Calculated properties

According to GLLB-SC, tetragonal Ca₄NSbBr₂ in I4̄m2 (at 4 GPa) has a conduction-band effective mass of 0.40 m_e. According to r2SCAN meta-GGA, InPb in Pm-3m has a volume of 28.9 Å³ per atom.